- α-cristobalite SiO2(101) surface with 4.9 single silanol groups/nm², reaction O-H* + Sn(iPr)(NMe2)3 → O-Sn(iPr)(NMe2)2* + HNMe2 (first ligand exchange), cell area 1.63 nm²: HSE06-D3(BJ)//r2SCAN+rVV10 with a ωB97M-V cluster correction (remark: r2SCAN+rVV10 missed its lab check on barriers; no saddle was found; other bonds change too; the barrier from the intact adsorbed state is unknown) overall barrier Eb (biggest climb from any state to a downstream state, up to and including desorption) 0.58 eV
- m-ZrO2, defect pair of a substitutional silicon impurity at the zirconium site and a substitutional scandium impurity at the zirconium site, charge -1, atom: Si with 4 O at 1.64 to 1.72 Å, part of the defect: HSE06 ΔSCF on r2SCAN geometries (remark: such values missed their lab check; the frozen core may make Si's shifts 10 to 20% too large) Si 2p core-level binding energy shift relative to substitutional Si on the Zr site in charge state 0 -0.35 eV
- the gas-phase dissociation MgCp(tBu)⁻ → Mg(tBu) + Cp⁻: ωB97M-V//ωB97X-D3(BJ) (remark: not checked against measurements; the ion is at best metastable) dissociation energy at 0 K 1.74 eV
- SiH3(NiPr2) on the GaN(0001) surface with 3/4 ML NH2 and 1/4 ML NH3 on the top Ga atoms, adsorbed without dissociation, 0.95/nm²: r2SCAN+rVV10 (remark: the slab has an unscreened polarization field) net Bader charge of the adsorbate -0.02 e, vacuum level shift upon adsorption 0.43 eV
- uncovered (0001) face of ruthenium, band of the C-C stretch of CH bonded to two C and Ru (mixed with the bend of CH bonded to two C and Ru; the 2nd highest in wavenumber of 5 such; 2 modes per cell) at the reacting site after the step RuCp2 → Ru(C5H5)* + C5H5*, 1.0 nm² surface cell: DFT (PBEsol) (remark: such values missed their lab check in r2SCAN+rVV10; the product may have lower forms) intensity-weighted mean harmonic frequency 1269 1/cm
- cubic BAs [F-43m], interstitial H, net spin 1 μB at charge 0 and 0 μB at charge -1, in a metastable form at charge 0: HISS (remark: such values missed their lab check) emission linewidth at 0 K for electron capture by the 0 charge state 0.34 eV, luminescence band width at 0 K for capture of a hole by the defect with charge -1 0.13 eV
- In-Ga-O in the amorphous phase (In:Ga at. ratio 2:1), In atom (bonded to 6 O; to 5 O without the defect; 3.85 Å from the defect) at interstitial H (charge -1; as H on metal; nearest metals Ga at 1.6 Å, In at 2.5 Å, In at 2.8 Å, In at 3.0 Å and Ga at 3.2 Å): HSE06 on r2SCAN geometries (remark: such values missed their lab check, which had only other elements; a learned potential made the glass; usually not the lowest form at this charge) ¹¹⁵In NMR quadrupolar coupling parameter C_Q 174 MHz
- Ni(CH2CHCH2)2* scission to Ni(CH2CHCH2)(CH2CCH2)* + H* over Ni-terminated δ-phase Ni2Si (100) (lattice axes b < a < c) carrying 2.9 preadsorbed N(CH3)2 per nm², supercell area of 1.05 nm²: optB88-vdW//rev-vdW-DF2 (remark: the same calculation in rev-vdW-DF2 missed its lab check on clean surfaces' barriers; the layer rearranges into a higher form than its reference, and a lower one may exist) saddle-point energy with respect to the gaseous reactant -0.39 eV
- HfO2 [Pca21], Sr on Hf's site next to Ta on Hf's site, charge 0, spin 1/2, about C1 symmetry, nucleus: O with 1 O at 2.08 Å, 2 Hf at 2.08 Å and 1 Sr at 2.32 Å, with the most spin: PBEsol on HSE06 geometries (remark: this charge is never the stable one; the electron may be partly the host's own) ¹⁷O Fermi contact term -35.3 MHz, axial component of the ¹⁷O hyperfine tensor, (A∥ − A_iso)/2 -78.5 MHz, quadrupolar coupling constant χ of oxygen-17 -7.55 MHz, spin density integrated over the atom's Voronoi cell 0.497 electrons
- low-density amorphous InGaZnO4 (5.24 g/cm³), O atom (of a hydroxyl; neighbours Zn at 1.97 Å (which has 4 O), In at 2.12 Å (4 O), In at 2.49 Å (6 O); H at 0.975 Å; 0.97 Å from the defect) at interstitial H (charge +1; as a hydroxyl; nearest metals Zn at 2.4 Å, In at 2.6 Å, In at 2.9 Å, In at 3.1 Å and Ga at 3.2 Å): r2SCAN with a full core hole (remark: such values missed their lab check; a learned potential made the glass) O K-edge XANES onset shift (same atom, with defect minus without) 2.70 eV, defect-induced shift of the same atom's O K-edge absorption centroid 0.74 eV
- hexagonal SiC [P6_3mc], wurtzite phase, under uniaxial tensile stress in the [2-1-10] direction: RPBE true stress at 15% elongation 45.9 GPa, true stress at 17.5% elongation 49.5 GPa, true stress at 20% elongation 52.2 GPa, true stress at 22.5% elongation 54.0 GPa, true stress at 25% elongation 55.2 GPa, true stress at 27.5% elongation 55.4 GPa
- cubic CdTe [F-43m], uniaxial strain ⊥ (111), zero transverse strain: r2SCAN meta-GGA length of the most stretched Cd–Te bond at 0% tensile strain 2.838 Å, length of the most stretched Cd–Te bond at 1.2% tensile strain 2.854 Å, length of the most stretched Cd–Te bond at 3% tensile strain 2.883 Å, length of the most stretched Cd–Te bond at 6% tensile strain 2.939 Å, length of the most stretched Cd–Te bond at 9% tensile strain 3.009 Å, length of the most stretched Cd–Te bond at 12% tensile strain 3.110 Å
- bcc Mo bicrystal containing interstitial S at an asymmetric Σ75 boundary, (3 -4 0)∥(2 -11 10), misoriented by 52.2°, site ranked 67 of 93 by stability with a machine-learned interatomic potential (1 = most stable), 0.67 solute atoms/nm²: LAK + Landauer transport (remark: the same calculation in r2SCAN missed its lab check on pure metals' clean boundaries) solute-induced increase in specific grain boundary resistance 0.046 fΩ m², RA product 1.04 fΩ m², average electron reflection coefficient, incident from the (3 -4 0) grain 54.6 %, average electron reflection coefficient, incident from the (2 -11 10) grain 53.9 %, Landauer–Büttiker conductance per unit area 0.5195 ×10¹⁵ S/m²
- gas-phase ion-pair formation e⁻ + GaH2(hmds) → GaH2⁺ + hmds⁻ + e⁻, hmds: bis(trimethylsilyl)amido: PBE0-D3(BJ)//ωB97X-D3(BJ) (remark: not checked against measurements) thermochemical threshold at 0 K 8.57 eV
- wurtzite AlN [P63mc], Hf on Al's site next to a vacancy of N, charge +1, spin 1/2, about Cs symmetry, nucleus: N with 4 Al at 1.87 to 1.90 Å, 3.61 Å from the atom with the most spin, mean of 2 alike: r2SCAN on HSE06 geometries (remark: in a test radical the isotropic part was over 25% off the all-electron value) a_iso(¹⁴N) 19.5 MHz, ¹⁴N anisotropic hyperfine constant b (A∥ = a + 2b) 3.02 MHz
- the reaction SiIOH* → OH* + SiI* on Mo/Si-terminated tetragonal MoSi2(110): harmonic transition-state theory on optB88-vdW//rev-vdW-DF2 (remark: the same calculation in rev-vdW-DF2 missed its lab check on barriers) lg(k_fwd/s⁻¹) at 200 °C 2.6, lg(k_fwd/s⁻¹) at 300 °C 4.3, lg(k_fwd/s⁻¹) at 400 °C 5.5, common logarithm of the rate constant of the back reaction in s⁻¹ per site, at 300 °C and unit coverages 6.7